First-principles data

formula & symmetry & method & result \\
\hline
Ni5InAs & P4/mmm & DFT (r2SCAN) & states at the Fermi level per eV per atom of its element (Ni 3d) 0.18; states at the Fermi level per eV per atom of its element (In 5s) 0.033; states at the Fermi level per eV per atom of its element (In 5p) 0.10; states at the Fermi level per eV per atom of its element (As 4s) 0.014; states at the Fermi level per eV per atom of its element (As 4p) 0.11 \\
In2Mg4Ca & P42/mnm & DFT (r2SCAN) & unscreened plasma energy of free electrons 3.51 eV; least unscreened plasma energy over polarisations 3.34 eV; lowest plasmon 11.07 eV; plasmonic quality −ε1/ε2 at 633 nm 0.52; sunlight absorbed by an opaque piece 29 %; daylight through a 10 nm film 19 % \\
WNaO3 & Pm-3m & r2SCAN+U & unscreened plasma energy of free electrons 3.63 eV; lowest plasmon 2.49 eV; width of clear window above plasmon 1.76 eV; plasmonic quality −ε1/ε2 at 633 nm 2.6; sunlight absorbed by an opaque piece 35 %; daylight through a 10 nm film 89 % \\
TaCr2Te6 & C2/m & r2SCAN+rVV10 & electrons per atom (filled shells, Cr 3d) 4.9; band centre from the Fermi level (filled shells, Cr 3d) -1.94 eV; electrons per atom (filled shells, Ta 5d) 3.9; band centre from the Fermi level (filled shells, Ta 5d) -2.87 eV; electrons per atom (filled shells, Te 5s) 1.8; band centre from the Fermi level (filled shells, Te 5s) -11.07 eV \\